DFT results

α-cristobalite SiO2(101) slab with single (Q3) silanols at a coverage of 4.9 nm⁻², C atom (in C9H23Al2O2; bonded to H, O and 2 C; one of 2 alike) of the adsorbed product of the step O-SiMe3* + [AlMe2(OiPr)]2 → O-Al2Me3(OiPr)2* + SiMe4 (earlier: SiMe3(NMe2) binds at O-H and loses NMe2 as HNMe2), adsorbate coverage of 0.61 per nm² by HSE06 ΔSCF on r2SCAN+rVV10 geometries (remark: its lab check passed, but had no case like this; the product may have lower forms) => core-level C 1s binding energy (from the vacuum level of the adsorbate-free surface, calibrated to one measured line) 292.26 eV